DFT results

rev-vdW-DF2 gives the reaction RuCp2(g) + 6 O3(g) → Ru(s) + 8 CO2(g) + 2 CO(g) + 5 H2(g) (remark: this method missed its lab check, putting depositions too far uphill) an electronic reaction energy of -42.13 eV, a reaction free energy with each gas at 1 bar (200 °C) of -47.90 eV, a reaction free energy with each gas at 1 bar (300 °C) of -48.96 eV and a reaction free energy with each gas at 1 bar (400 °C) of -50.03 eV.

RPBE//rev-vdW-DF2 predicts that the reaction Rh(hfac)(CO)2(g) + 5/2 chd(g) → Rh(s) + 5/2 C6H6(g) + 2 CF3CHO(g) + 2 CO(g) + CH4(g) (chd: 1,3-cyclohexadiene, hfac: hexafluoroacetylacetonate) (remark: this method missed its lab check, putting depositions too far uphill) has an electronic reaction energy of -0.12 eV, a reaction free energy with each gas at 1 bar (200 °C) of -3.35 eV, a reaction free energy with each gas at 1 bar (300 °C) of -3.95 eV and a reaction free energy with each gas at 1 bar (400 °C) of -4.55 eV.

rev-vdW-DF2 predicts that the reaction MoBr4(g) + 2 H2(g) → Mo(s) + 4 HBr(g) (remark: this method missed its lab check, putting depositions too far uphill) has an electronic reaction energy of 0.82 eV, a reaction free energy with each gas at 1 bar (200 °C) of 0.17 eV, a reaction free energy with each gas at 1 bar (300 °C) of 0.04 eV and a reaction free energy with each gas at 1 bar (400 °C) of -0.08 eV.

r²SCAN+rVV10//rev-vdW-DF2 gives the reaction WBr5(g) + 9/4 Si2H6(g) → WSi2(s) + 5/2 SiBr2(g) + 27/4 H2(g) (remark: this method missed its lab check, putting depositions too far uphill) an electronic reaction energy of -0.49 eV, a reaction free energy with each gas at 1 bar (200 °C) of -4.13 eV, a reaction free energy with each gas at 1 bar (300 °C) of -4.81 eV and a reaction free energy with each gas at 1 bar (400 °C) of -5.49 eV.